Simulation summary

| formula | system | method | remark | result |
|---|---|---|---|---|
| α-quartz SiO2 | Ge on the Si site paired with an interstitial Li atom, in its lowest form at each charge | r2SCAN | not checked against measurements | defect relaxation volume in charge state -1 at E_F = E_VBM 37.1 Å³; Ω_rel for q = -1 with E_F at the conduction-band minimum 22.2 Å³; ∂E^f/∂ε_biax, (001) plane, tensile ε > 0, q = -1, E_F = VBM -186 meV/%; lowest slope of formation energy vs. tensile strain among defect orientations, uniaxial stress along [100], charge -1, Fermi level at the valence band maximum -106 meV/%; max. dE_f/dε over orientations (uniaxial stress ∥ [100], tensile ε > 0, q = -1, E_F = E_VBM) -29 meV/% |
| monoclinic HfO2 | Lu on the Hf site paired with Lu on the Hf site, charge -1, spin 1/2, about C1 symmetry, nucleus: Hf with 7 O at 2.05 to 2.21 Å, 2.1 Å from the atom with the most spin | PBEsol on HSE06 geometries | this charge is never the stable one; the isotropic part lacks core polarization | ¹⁷⁷Hf Fermi contact hyperfine interaction -14.9 MHz; axial part (A∥ − A_iso)/2 of the ¹⁷⁷Hf hyperfine tensor -0.39 MHz |